{"formula": "hexagonal MoVN2", "sg": "P-6m2", "case": "+2% (0001) biaxial strain, out-of-plane dimension fixed", "xc": "MACE-MPA-0 (machine-learned potential)", "remark": "without LO-TO splitting", "ω_max(Γ) [cm-1]": 537}
{"formula": "monoclinic SnZrS4", "sg": "P2/m", "case": "uniaxial strain ε = -1% along [001]", "xc": "PBE+D3(BJ)", "remark": "without LO-TO splitting", "ω_max(Γ) [cm-1]": 332}
{"formula": "tetragonal Zn2MgO3", "sg": "I-4m2", "case": "under biaxial strain of -1.2% in the (001) plane", "xc": "SevenNet-l3i5 (machine-learned potential)", "remark": "without LO-TO splitting", "ω_max(Γ) [cm-1]": 578}
{"formula": "tetragonal PbSnO2", "sg": "P4mm", "case": "under biaxial strain of -1.5% in the (001) plane", "xc": "PBE+D3(BJ)", "remark": "without LO-TO splitting", "ω_max(Γ) [cm-1]": 454}